{"formula": "AlN", "case": "Mg_Al-Si_Al pair, charge +1, spin 1/2, about C1 symmetry, nucleus: Al with 4 N at 1.86 to 1.91 Å, 1.9 Å from the atom with the most spin", "xc": "r2SCAN on HSE06 geometries", "remark": "the isotropic part lacks core polarization", "isotropic ²⁷Al HFCC [MHz]": -23.8, "axial part b of the aluminum-27 hyperfine interaction (A∥ = A_iso + 2b) [MHz]": 0.89}
{"formula": "α-Al₂O₃", "case": "F_O-Mg_Al pair, charge +1, spin 1/2, about C1 symmetry, nucleus: Al with 6 O at 1.82 to 2.08 Å, 2.08 Å from the atom with the most spin", "xc": "DD-PBE0 on HSE06 geometries", "remark": "HSE06, which gave the structure, may spread the hole too far; the isotropic part lacks core polarization", "isotropic ²⁷Al HFCC [MHz]": -9.49, "axial part b of the aluminum-27 hyperfine interaction (A∥ = A_iso + 2b) [MHz]": 1.00}